formula; symmetry; case; method; remark; result
SbS; Cm, #8; -; rev-vdW-DF2; -; cell volume per atom 26.2 A^3/atom
T′-La₂CuO₄; I4/mmm, #139; Pd atom occupying a Cu lattice site, sublattice concentration 1/5; HSE06; doubtful: the run may have ended in a false, metastable or unconverged electronic or spin state; near-Fermi-level density of states (DOS, window half-width ≈ 0.4 eV) 0.079 states/eV per atom
UBN (100) surface; Cmcm, #63; t_film = 3.5 Å; PBEsol+SOC; -; work function 3.29 eV
Ca₃Cu₇MgZn; R3m, #160; -; MACE-MPA-0 (machine-learned potential); -; bulk elastic modulus 61 GPa